r2SCAN run on amorphous InGaZnO4, O atom (bonded to 1 In, 2 Ga and 1 Zn; 2.63 Å from the defect) at interstitial H (charge -1; as H on metal; nearest metals Zn at 1.8 Å, In at 2.0 Å, Ga at 2.8 Å, Ga at 3.1 Å and In at 3.2 Å) (remark: such values missed their lab check; a learned potential made the glass; usually not the lowest form at this charge; the sign means little, as η is near 1) finished: quadrupole coupling C_Q of ¹⁷O = -3.09 MHz, field-gradient asymmetry η = 0.91